Simulation summary

| Formula | Case | Method | Remark | Result |
|---|---|---|---|---|
| Co at the coincidence interface of Rh(111) with N-terminated WC-type TaN(0001) | one solute atom per 1.00 nm², matched at 16:13 surface cells, rotated by 13.9°, TaN strained by 1.5% and 1.5% | r2SCAN | not checked against measurements; an idealized interface, with no sites tried inside the TaN | energy change on moving the solute from a substitutional site in bulk Rh to the most stable segregation site -0.41 eV |
| Ru segregated at the Σ7 (321)[-111] symmetric tilt grain boundary in fcc Rh | most open Rh substitutional site, solute coverage 1/0.81 nm⁻² | r2SCAN | this method missed its lab check | dopant or impurity segregation energy, bulk Rh substitutional site as zero (negative if trapped) 0.09 eV |
| tantalum at the coherent Rh(111)//Ru(0001) interphase boundary | substitutional Rh site, distance to interface 3.3 Å, area per solute atom 0.75 nm², surface unit cell ratio 1:1, rotation angle 0°, Ru strain -0.6% and -0.6% | r2SCAN | not checked against measurements; an idealized interface, with no sites tried inside the Ru | dopant or impurity segregation energy, bulk Rh substitutional site as zero (negative if trapped) 0.18 eV |
| Al segregated to the coincidence interface between Rh(111) and TiN(001) | 1.00 nm² of interface per solute atom, surface cell ratio 16:11, relative rotation 4.3°, residual TiN strain 2.4% / -0.8% | r2SCAN | not checked against measurements; an idealized interface, with no sites tried inside the TiN | energy change on moving the solute from a substitutional site in bulk Rh to the most stable segregation site -0.14 eV |